## Ru₂PtAl₃ in Cmmm, pressure: 1.5 GPa
DFT (r2SCAN) results
d_max from Al to its first coordination shell: 3.056 Å
ΔV/V: -0.670 %

## RhCu₃ in P-6m2
hybrid DFT (HSE06) results
frequency of the lowest Γ-point optical mode (negative values denote imaginary frequencies): 72.97 cm-1

## MgCdZnTe₃ in P6₃mc
DFT (r2SCAN) results
remark: without LO-TO splitting
highest-frequency Γ mode without LO–TO splitting: 282 cm-1

## Ga₈NP₇ in P-4m2
DFT (PBEsol) results
remark: without LO-TO splitting
highest-frequency Γ mode without LO–TO splitting: 498 cm-1